First-principles data

InAs(110) clean surface, reaction Te (adatom) + As (top layer) → Te (top layer) + As (adatom) (incorporation of an adatom), 1.57 nm² supercell by r2SCAN+rVV10 (remark: not checked against measurements) -> E_inc (negative = favorable) 0.11 eV
AlAs(110) clean surface, reaction N (adatom) + As (top layer) → N (top layer) + As (adatom) (incorporation of an adatom), 1.36 nm² supercell by HSE06-D3(BJ)//r2SCAN+rVV10 (remark: not checked against measurements; includes a rearrangement of the surface) -> E_inc (negative = favorable) -1.41 eV
clean GaAs(110), reaction Sn (adatom) + Ga (top layer) → Sn (top layer) + Ga (adatom) (incorporation of an adatom), 1.35 nm² cell by rev-vdW-DF2//r2SCAN+rVV10 (remark: not checked against measurements) -> E_inc (negative = favorable) -0.14 eV
GaAs(110) clean surface, reaction Bi (adatom) + As (top layer) → Bi (top layer) + As (adatom) (incorporation of an adatom), 1.35 nm² supercell by r2SCAN+rVV10 (remark: not checked against measurements) -> E_inc (negative = favorable) 0.73 eV